DFT results

Crystal & Symmetry & Case & Method & Remark & Substitutional energy [eV] \\
\hline
ordered ZnS$_{0.6}$Se$_{0.4}$ & I$\bar{4}$m2 & Ga$_{Zn}$ defect (next to 4 S), 1 out of 25 & DFT-r2SCAN & - & 1.8 \\
AgCu$_{7}$O$_{4}$ & P2/m & P$_{O}$ defect (4-fold site), 1 out of 8 & DFT-PBEsol & - & 2.2 \\
trigonal Cs$_{3}$Sb$_{2}$Br$_{9}$ & - & Pb$_{Sb}$ defect, 1 out of 4 & DFT-PBE & - & 0.2 \\
H$_{4}$MgZnO$_{4}$ & C2/m & Sb$_{Mg}$ defect, 1 out of 4 & PBE+D3(BJ) & - & 6.9 \\
InGa$_{5}$N$_{6}$ & P3m1 & As$_{N}$ defect (site 1 of 6), 1 out of 18 & SevenNet-0 (machine-learned potential) & - & 3.6 \\
LaSc2RuO6 & R3 & Sn substituting for Ru, 1 in 4 & DFT-PBEsol & - & -2.6 \\
zinc-blende CuCl & F$\bar{4}$3m & S$_{Cl}$ defect, 1 out of 16 & MACE-MPA-0 (machine-learned potential) & - & 0.2 \\
Nb$_{5}$C$_{2}$N$_{3}$ & P$\bar{6}$m2 & B$_{C}$ defect, 1 out of 8 & PET-MAD-S 1.6 (machine-learned potential) & - & 1.0 \\
stannite-type Cu$_{2}$HgSiTe$_{4}$ & - & Ga$_{Si}$ defect, 1 out of 4 & AM05 & doubtful: it includes the strain energy of another functional's geometry & -0.6 \\
LaCu$_{2}$Ge$_{2}$ & I4/mmm & Au$_{Cu}$ defect, 1 out of 10 & DFT-PBE & - & -0.1 \\
ordered KCl$_{0.75}$Br$_{0.25}$ & R$\bar{3}$m & Ca$_{K}$ defect (next to 6 Cl), +1% (0001) biaxial strain ({111} of the parent cubic lattice), 1 out of 16 replaced & DFT-PBE & doubtful: it includes the strain energy of another functional's geometry & 1.2 \\
Sc2InN3 & P-3m1 & Pb substituting for In, 1 in 6 & DFT-PBE & - & 2.1 \\
Mg$_{4}$Ag$_{3}$Au & Im$\bar{3}$m & Sn$_{Mg}$ defect, 1 out of 16 & DFT-r2SCAN & - & 0.6 \\
BiSb3S2Te4 & Cm & In substituting for Sb (site 3 of 3), 1 in 9 & vdW-DF-cx & doubtful: it includes the strain energy of another functional's geometry & -0.5 \\
ZnIn2S4 & P63mc & Fe substituting for Zn, 1 in 6 & r²SCAN+rVV10 & doubtful: it includes the strain energy of another functional's geometry & 1.1 \\
HfTiN2 & Pmmn & W substituting for Ti, 1 in 8 & DFT-r2SCAN & - & 3.8 \\
InGaScSb$_{3}$ & I4mm & Hg$_{In}$ defect, 1 out of 5 & PET-MAD-S 1.6 (machine-learned potential) & - & 0.7 \\
Li$_{2}$Mg$_{3}$As$_{2}$Se & P4/mmm & P$_{Se}$ defect, 1 out of 4 & DFT-PBEsol & - & 1.5 \\
ordered SnS$_{0.5}$Se$_{0.5}$ & R$\bar{3}$m & Br$_{Se}$ defect, 1 out of 7 & RPBE & doubtful: it includes the strain energy of another functional's geometry & 0.0 \\
FePtNi$_{6}$ & P4/mmm & Ag$_{Pt}$ defect, 1 out of 4 & DFT-r2SCAN & doubtful: it includes the strain energy of another functional's geometry & 1.1 \\
YTi$_{2}$Ga$_{4}$ & I4/mmm & Si$_{Ga}$ defect, 1 out of 16 & DFT (LDA) & - & -0.2 \\
Al$_{4}$C$_{3}$ & C2/m & Ge$_{Al}$ defect (site 1 of 2), biaxial ε$_{∥}$ = +1.2% on (11$\bar{2}$0), doping level 1/16 & DFT-r2SCAN & doubtful: it includes the strain energy of another functional's geometry & 2.8 \\
ordered Sn$_{0.25}$Si$_{0.75}$C & P$\bar{4}$3m & Al$_{Sn}$ defect, 1 out of 4 & DFT (LDA) & doubtful: it includes the strain energy of another functional's geometry & -1.0 \\
AgTaS$_{3}$ & Cmcm & Zr$_{Ta}$ defect, 1 out of 6 & DFT-r2SCAN & doubtful: it includes the strain energy of another functional's geometry & -1.1 \\